Crystal, Space group, System, Theory, Result
8H-ZnS, -, -0.8% isotropic strain within the (0001) plane, r²SCAN, out-of-plane strain ε_⊥ for the (0001) orientation 0.495 %
GeSiO4, Cmmm, +1.5% biaxial strain in the (001) plane, LDA, average volume per atom 8.6 A^3/atom
SbAsP2, #1, +4.5% [010]/[100] shear strain, PBE+D3(BJ), frequency of the lowest Γ-point optical mode (negative values denote imaginary frequencies) 87.56 cm^-1
SrCrSi3O9, #9, -, PBE+U, maximum local spin moment 2.110 Bohr magnetons
cubic Pb2ScNbO6, -, -, PBE+rVV10L, electron band mass 0.27 m_0
Ga3AlP2As2, P-4m2, -, r²SCAN, computed smallest valence-to-conduction band gap at the same k-point 1.632 eV
NaInRe2O8, #82, using the NaAuRe2O8 cell parameters, r²SCAN, computed band-gap energy 0.63 eV
Ni2HfSnO6, R3, -, LDA+U, maximum local spin moment 1.780 Bohr magnetons